One Cl atom captured by the Ti monovacancy in titanium aluminide (TiAl) (P4/mmm) was studied in PBEsol on rescaled r2SCAN geometries (remark: not checked against measurements; run without spin, though r2SCAN would give the crystal moments), where its log10 of the vacancy concentration per host atom required to trap 50% of the Cl at 100 °C equals -35.0, its log10 of the vacancy concentration per host atom required to trap 50% of the Cl at 400 °C equals -20.1 and its log10 of the vacancy concentration per host atom required to trap 50% of the Cl at 800 °C equals -13.1.
Within r2SCAN+rVV10 on rescaled r2SCAN geometries, one Cl atom captured by the Nb monovacancy in Nb4N3 (I4/mmm) (minimum-energy site among the crystallographically distinct Nb positions) (remark: not checked against measurements) is found to have a log10 of the vacancy concentration per host atom required to trap 50% of the Cl at 100 °C of -39.4, a log10 of the vacancy concentration per host atom required to trap 50% of the Cl at 400 °C of -22.3 and a log10 of the vacancy concentration per host atom required to trap 50% of the Cl at 800 °C of -14.3.